DFT results

compound & space group & case & method & remark & result \\
\hline
GeSi3O8 & Immm & (001) biaxial strain, ε = +1.5% & GGA-PBEsol & - & static relative permittivity 12.4 \\
In2Ga2SSe3 & - & sheet, +1.5% biaxial strain in its plane & GGA-PBEsol & - & E(ε) − E(0) 3.183 meV atom⁻¹; average in-plane stress σ2D (+ tensile, − compressive) 1.131 N/m \\
hafnium germanate & I4_1/a & (001) biaxial strain, ε = -1.5% & rev-vdW-DF2 & doubtful & hole effective mass (harmonic mean over directions) 1.407 m_e \\
MoHf3N2 & Cc & - & DFT-LDA & doubtful: it includes the strain energy of another functional's geometry & E_f -1.29 eV atom⁻¹ \\
Pd5Pt3Ge8 & Pm & (100) biaxial strain, ε = +0.5% & GGA-PBE & - & maximum first-shell Pd–neighbour separation r_max 3.044 Å; strain perpendicular to the (100) plane -0.556 % \\
Ca2H3PO6 & P-62m & +3.6% uniaxial strain along [0001] & GGA-PBEsol & - & E(ε) − E(0) 3.629 meV atom⁻¹; uniaxial stress (tension positive) 3.457 GPa \\
B4N3P & P-6m2 & - & DFT-LDA & - & B0 110 GPa \\
SnGeN2 & Ima2 & - & PBE+D3 & doubtful: the differences between the cells may be largely numerical noise or rounding & conduction-band effective mass 0.27 m_e \\
LuYLa2O6 & Pm & -1.2% uniaxial deformation along [010] & GGA-PBE & - & maximum first-shell Y–neighbour separation r_max 2.701 Å; mean ε_trans 0.459 % \\
MgZnPI & P3m1 & - & DFT-LDA & - & E_f -0.51 eV atom⁻¹ \\
MoWSe4 & P-6m2 & -3.6% biaxial (0001) strain at constant perpendicular cell length & DFT-LDA & - & E(ε) − E(0) 43.57 meV atom⁻¹; mean in-plane stress σ∥ (positive = tensile) -10.49 GPa \\
Mo2W2SSe7 & Cm & (100) biaxial strain, ε = -1.5% & GFN1-xTB (tight binding) & doubtful & conduction-band effective mass 0.69 m_e \\
wurtzite InN & P63mc & -2.25% biaxial strain in the (10-10) plane & GGA-PBE & - & E(ε) − E(0) 11.27 meV atom⁻¹; mean in-plane stress σ∥ (positive = tensile) -4.834 GPa \\
Hf2CN & Pm & - & r²SCAN & - & mean density of states in a window of roughly ±0.4 eV centred on EF 0.208 states/eV per atom \\
Al7GaAs4Sb4 & Cm & - & MS2 & - & hole effective mass (harmonic mean over directions) 0.257 m_e \\
AlGa7P8 & P-4m2 & - & GGA-PBEsol & - & static relative permittivity 12.4 \\